* rhombohedral Ba<sub>3</sub>CuZnSb<sub>3</sub> in R3, #146: r2SCAN with independent particles and HSE06's gap abs. coeff. (1550 nm) 0.00 per μm
* Cu2ZnGeSe4 in I-4: r2SCAN with independent particles and HSE06's gap abs. coeff. (1550 nm) 0.00 per μm